Simulation summary

When Ag2ZnSiS4 in Pmn21 (-1% biaxial strain in the (001) plane) is calculated with PBEsol+D3, the energy relative to the unstrained cell is 1.319 meV/atom and the mean in-plane stress, positive in tension is -1.137 GPa.
We ran PET-OMat-S (machine-learned potential) on tetragonal MnGaGe in P4/nmm, no. 129 (-3.6% biaxial (100) strain at constant perpendicular cell length) and found that its energy relative to the unstrained cell is 34.03 meV/atom and its mean in-plane stress, positive in tension is -10.76 GPa.
We ran r2SCAN on cubic BNbO₄ in F4̄3m, no. 216 (biaxially strained by +1% in the (001) plane) and found that its energy relative to the unstrained cell is 1.369 meV/atom and its mean in-plane stress, positive in tension is 1.202 GPa.
We ran optPBE-vdW on tetragonal MgZn₂Se₃ in I4̄m2, no. 119 (-3% biaxial (001) strain at constant perpendicular cell length) and found that its energy relative to the unstrained cell is 17.25 meV/atom and its mean in-plane stress, positive in tension is -3.830 GPa.
We ran r2SCAN on ferroelectric lithium metaniobate in R3c, no. 161 (ε_[0001] = +1.2%, uniaxial) and found that its energy relative to the unstrained cell is 0.971 meV/atom and its uniaxial stress, positive in tension is 2.455 GPa.
We ran r2SCAN on trigonal Ga₃Al₂BAs₆ in P3m1, no. 156 (+1.6% biaxial (0001) strain at constant perpendicular cell length) and found that its energy relative to the unstrained cell is 6.333 meV/atom and its mean in-plane stress, positive in tension is 2.869 GPa.
When tetragonal Fr₂NbSeCl₅ in I4mm, no. 107 (ε_[001] = -3%, uniaxial) is calculated with PBEsol, the energy relative to the unstrained cell is 0.923 meV/atom and the uniaxial stress, positive in tension is -0.341 GPa.
We ran PET-OMat-S (machine-learned potential) on triclinic ordered BaTeSe₀.₅S₀.₅ in P1, no. 1 (biaxially strained by -2.4% in the (001) plane) and found that its energy relative to the unstrained cell is 7.182 meV/atom and its mean in-plane stress, positive in tension is -1.240 GPa.